DFT results

With LAK on r2SCAN geometries, we obtain for an O atom (bonded to 3 In and 1 Ga at 1.88 to 2.33 Å) in amorphous In-Ga oxide (In:Ga = 1:1) (defect-free, quenched sample 1) (remark: such values missed their lab check; a learned potential made the glass) a ¹⁷O quadrupolar coupling constant C_Q of -2.26 MHz.

Calculations on the gas-phase reaction P(vinyl)3 → PH(vinyl)2 + C2H2 with transition-state theory on ωB97M(2)//PBE0-D3(BJ) (remark: not checked against measurements) yield a log10 k∞ (s⁻¹) at 200 °C of -19.6, a log10 k∞ (s⁻¹) at 300 °C of -13.8 and a log10 k∞ (s⁻¹) at 400 °C of -9.8.

With r2SCAN+rVV10, we obtain for the etch step (*N)2SiF2 + HCOOH(g) → (*N)SiF2(OCHO) + *NH (HCOOH breaking the Si-N back bond; once the site has reacted with 1 HF; the site also has a dative bond to *NH2) on β-Si₃N₄(0001) surface with 6.0 NH₂ groups and 6.0 NH groups per nm² (1.50 nm² cell) (remark: charges from the smooth valence density) a Bader effective charge of the reacting N atom at the reaction's saddle point of -2.22 e, a Bader effective charge of the reacting Si atom at the reaction's saddle point of 3.15 e and a Bader effective charge of the reacting H atom at the reaction's saddle point of 0.64 e.

With r²SCAN, we obtain for wurtzite AlN with Zn on 16.7% of the cation sites and Ge on 16.7% of the cation sites (stress-free, one quasi-random Al32Zn8Ge8N48 cell, single domain) (remark: not checked against measurements) a 33 component of the piezoelectric stress tensor e of 1.06 C m⁻², a 31 component of the piezoelectric stress tensor e of -0.49 C m⁻², a 15 component of the piezoelectric stress tensor e of -0.30 C m⁻² and a piezoelectric modulus e31,f of a laterally clamped film of -0.76 C m⁻².

With PBE0-D3(BJ) on r2SCAN+rVV10 geometries, we obtain for one Ne atom in hydrogenated amorphous silicon carbonitride (SiCN:H) with 21% H (modelled as Si46N32C26H28) (at one cell's bottleneck, in a ring of 11 Si, 5 C and 6 N atoms, centred 1.83 Å from the nearest atom of the undisturbed glass, closest contact Ne to H 1.97 Å) (remark: not checked against measurements; the glass is a bond-switching model) a permeation energy barrier ΔE_perm (top of the easiest pathway through the glass, with the free gas as zero) of 0.28 eV and a diffusion energy barrier ΔE_diff (top of the easiest pathway through the glass, with the lowest-energy site as zero) of 0.36 eV.

Calculations on the reaction SiBr2I* → SiBr2* + I* on Si-terminated C54-TiSi2(111) with optB88-vdW//rev-vdW-DF2 (remark: not checked against measurements) yield a reaction energy relative to isolated adsorbed species, without coadsorbate interactions of -0.14 eV.

Calculations on the reaction cyclo[CH2CH2CH2CH2CH]* → cyclo[CH2CH2CH2CHCH]* + H* on Si-terminated hexagonal MoSi2(10-11) with harmonic transition-state theory on RPBE//rev-vdW-DF2 yield a log10 kf(200 °C) in s⁻¹ of -3.1, a log10 kf(300 °C) in s⁻¹ of -0.4, a log10 kf(400 °C) in s⁻¹ of 1.5 and a base-10 logarithm of the per-site reverse rate constant in s⁻¹ at 300 °C and unit coverages of -1.6.

With transition-state theory on ωB97M-V//PBE0-D3(BJ), we obtain for the gas-phase reaction Ir(Me-amd)(C2H4)2 + NH3 → Ir(NH2)(C2H4)2 + HMe-amd (Me-amd: N,N'-dimethylacetamidinato) (remark: not checked against measurements; the saddle lies below the separated products; the reactants first form a complex; the barrier from the reactants' complex may be much higher) a common logarithm of the pseudo-unimolecular rate constant in s⁻¹ at 200 °C with the co-reactant at 100 Pa of -6.8, a common logarithm of the pseudo-unimolecular rate constant in s⁻¹ at 300 °C with the co-reactant at 100 Pa of -4.0 and a common logarithm of the pseudo-unimolecular rate constant in s⁻¹ at 400 °C with the co-reactant at 100 Pa of -2.1.

Calculations on a Ga atom (bonded to 5 O; to 4 O without the defect; 3.30 Å from the defect) at an O vacancy holding one H (charge -1; as H on metal; the missing O was bonded to 3 Ga; nearest metals Ga at 1.8 Å, Ga at 1.9 Å, Ga at 2.2 Å, Ga at 3.3 Å and Ga at 3.9 Å) in indium gallium oxide (amorphous, 1 In per 5 Ga) with HSE06 on r2SCAN geometries (remark: such values missed their lab check; a learned potential made the glass; metals trap two of the electrons, and in HSE06 such forms are almost never as stable as charge +1) yield a ⁷¹Ga QCC (C_Q) of -28.4 MHz.

Calculations on gaseous Sn(N(CH3)2)Cl3 with ωB97X-D3(BJ) yield a μ of 2.91 D.

With RPBE//rev-vdW-DF2, we obtain for the reaction of adsorbed Zn(C₂H₅) with adsorbed H to form adsorbed Zn and adsorbed C₂H₆ on Ni(111) (remark: this method puts whole depositions too far uphill) a reaction energy relative to isolated adsorbed species, without coadsorbate interactions of 0.02 eV.

With LAK on r2SCAN geometries, we obtain for an O atom (bonded to 3 In; 2.93 Å from the defect) at interstitial H (charge +1; as a hydroxyl; nearest metals In at 2.6 Å, In at 2.6 Å, In at 2.9 Å, In at 3.0 Å and In at 3.2 Å) in amorphous In2O3 (remark: such values missed their lab check; a learned potential made the glass) a ¹⁷O quadrupolar coupling constant C_Q of 4.44 MHz.

With HSE06 ΔSCF on r2SCAN geometries, we obtain for an O atom (neighbours Zn at 1.88 Å (which has 4 O), Zn at 1.91 Å (4 O), In at 2.14 Å (6 O)) in amorphous mixed oxide of indium, gallium and zinc in the atomic proportions 3:1:2 (defect-free, quenched sample 2) (remark: not checked against measurements; a learned potential made the glass) a ΔEB(O 1s) with respect to the pristine-film O average of -0.24 eV.

With optB88-vdW//rev-vdW-DF2, we obtain for NH2 adsorbed on Ir(111) precovered with 7.8 NH per nm² (1.03 nm² cell) (remark: the same calculation in rev-vdW-DF2 missed its lab check on clean surfaces) an energy of formation from NH₃(g) and H₂(g) of 0.16 eV and a ΔE_ads relative to the clean surface (positive = weaker adsorption) of 0.63 eV.

With transition-state theory on r2SCAN+rVV10, we obtain for H2 adsorbed on a full inhibitor layer of HCOOH (bound by HCOOH → CHO2* + ½ H2; 7.6 per nm²) on bare Ru(0001) (1.57 nm² cell, gas at 10 Pa) (remark: this method missed its lab check on layers' densities and losses) a log10 of the equilibrium fractional coverage by the intact molecule at 250 °C, ignoring reactions of -7.3.

With r²SCAN, we obtain for the (0001) facet of tungsten carbide [P6̄m2, No. 187] (WC-type structure, 17.0 Å slab, with a stepped cut in a cell of 5.82 × 5.82 Å at 60°, on one of the slab's two faces, for the W atom 1.28 Å below the outermost atom) a net Bader charge of 1.11 e and a minimum W-C distance of 2.121 Å.

With ωB97M-V//ωB97X-D3(BJ), we obtain for the gas-phase dissociative ionization e⁻ + OEt → HCHO + CH3⁺ + 2 e⁻ (parent molecule: ethoxyl radical) (remark: not checked against measurements; a structure keeps a stray imaginary mode) a 0 K thermochemical threshold energy of 10.34 eV.

Calculations on GaN in the zinc blende structure with calcium occupying 6.25% of the cation sites and compensating vacancies at 2.08% of the nitrogen sites (stress-free, one quasi-random Ga45Ca3N47 cell) with HSE06 on r2SCAN+rVV10 geometries (remark: not checked against measurements) yield a ΔE vs. wurtzite (B4) of 29.0 meV per formula unit.

With ωB97M-V//ωB97X-D3(BJ), we obtain for the gas-phase dissociation NbBr3⁻ → NbBr2 + Br⁻ (remark: not checked against measurements) an energy change on dissociation at 0 K of 2.75 eV.

With LAK ΔSCF on r2SCAN geometries, we obtain for an In atom (neighbours O at 2.09, 2.14, 2.16, 2.21, 2.22 and 2.22 Å; nearest metal Ga at 3.00 Å) in amorphous InGaZnO₄ quenched at 3 K/ps (defect-free, quenched sample 8) (remark: not checked against measurements; a learned potential made the glass) a ΔEB(In 3d) with respect to the pristine-film In average of -0.36 eV.

Calculations on a single gas-phase pair of neutral Rh and Re atoms (lowest electronic state found, relative to the separate atoms) with scalar-relativistic LDA (remark: not checked against measurements; lacks spin-orbit coupling, which matters here) yield an interatomic potential at 1.1 Å of 136.5 eV, an interatomic potential at 1.2 Å of 80.43 eV, an interatomic potential at 1.3 Å of 45.90 eV, an interatomic potential at 1.4 Å of 24.75 eV, an interatomic potential at 1.5 Å of 11.93 eV and an interatomic potential at 1.6 Å of 4.291 eV.

With RPBE, we obtain for the (114)[1-10] symmetric tilt grain boundary in θ-CuAl2 (remark: not checked against measurements; sensitive to the k-points) a σGB (grain boundary energy) of 0.193 J/m^2.

With PBE0-D3(BJ)//ωB97X-D3(BJ), we obtain for the polar dissociation of an isolated BH(OH) molecule to BH⁺ and OH⁻ by electron impact (remark: not checked against measurements) a 0 K thermochemical threshold energy of 13.77 eV.

Calculations on the loss of one Si atom from adsorbed SiN(CH₃)₂ to the W(110) surface, leaving N(CH₃)₂* and Si* with harmonic transition-state theory on optB88-vdW//rev-vdW-DF2 (remark: the same calculation in rev-vdW-DF2 missed its lab check on barriers) yield a log10 kf(200 °C) in s⁻¹ of 7.5, a log10 kf(300 °C) in s⁻¹ of 8.2, a log10 kf(400 °C) in s⁻¹ of 8.8 and a base-10 logarithm of the per-site reverse rate constant in s⁻¹ at 300 °C and unit coverages of 6.4.

Calculations on layered hexagonal ZnO alloyed with Ca (50% of the cation sublattice), flat layers imposed (stress-free, one quasi-random Zn24Ca24O48 cell) with LDA (remark: not checked against measurements) yield a ΔE vs. wurtzite (B4) of 20.4 meV per formula unit.

With PBEsol ΔSCF on r2SCAN+rVV10 geometries, we obtain for a Br atom (bonded to Zr; accepting 2 H bonds from O; one of 4 alike) of intact adsorbed ZrBr4 on hydroxylated α-Al2O3(0001), with 15.3 bridging OH per nm² (coverage 0.73 per nm²) (remark: its lab check passed, but had no case like this) a Br 3d5/2 BE (vs. E_vac of the adsorbate-free surface, one-point calibration to experiment) of 72.47 eV.

Calculations on the Ptᵢ defect in diamond cubic silicon (charge +1, spin 1/2, about C2h symmetry) with HSE (remark: probably depends on the cell's size) yield a sum of Pt atomic spin populations of 0.08 electrons and a sum of Si atomic spin populations of 0.92 electrons.

Calculations on the reaction of water with Ge(OH)₂F-OSiH₃ (SiGe oxide cluster model) that breaks the Ge–O bond in aqueous solution (3 further explicit waters, in pure water, associative path) with B3LYP-D4/C-PCM (remark: this method missed its lab check) yield a G(top) − G(bottom) at 25 °C for the two points that set the ωB97M-V barrier of 23.1 kJ mol⁻¹.

Calculations on the gas-phase reaction GeMe3(NSi2H6) → GeMe3 + NSi2H6 (NSi2H6: disilylamido) with a collision-limit estimate on r2SCAN-D4//PBE0-D3(BJ) (remark: not checked against measurements) yield a log10(k∞,max/s⁻¹) at 200 °C of -21.8, a log10(k∞,max/s⁻¹) at 300 °C of -14.6 and a log10(k∞,max/s⁻¹) at 400 °C of -9.5.

With TASK on r2SCAN geometries, we obtain for GaAs (F-43m) with B on 6.25% of the Ga sites (1.4×10²¹ cm⁻³) (periodic array of neutral dopants, at the undoped r2SCAN lattice, no spin-orbit coupling) (remark: not checked against measurements) a conduction band energy at the L point with respect to the CBM in the pristine host of 0.340 eV and a shift of the L-point conduction band valley relative to EC after doping of 0.056 eV.

Calculations on calcium copper germanide (CaCu₂Ge₂) [I4/mmm, No. 139] with HSE (remark: not checked against measurements) yield a Sharvin conductance per unit area through the (001) plane of 0.690 ×10¹⁵ S/m², a Sharvin conductance per unit area through the (100) plane of 0.538 ×10¹⁵ S/m², a Sharvin conductance per unit area through the (110) plane of 0.541 ×10¹⁵ S/m², a Sharvin conductance per unit area through the (101) plane of 0.571 ×10¹⁵ S/m², a Sharvin conductance per unit area through the (111) plane of 0.555 ×10¹⁵ S/m² and a ⟨G/A⟩ in the ballistic limit, averaged over all plane normals of 0.598 ×10¹⁵ S/m².

With ωB97M-V with measured sublimation enthalpies, we obtain for the reaction RhCl(PF3)2(g) → Rh(s) + 2 PF3(g) + 1/2 Cl2(g) (remark: this method missed its lab check) a ΔHr at 298 K of 0.32 eV.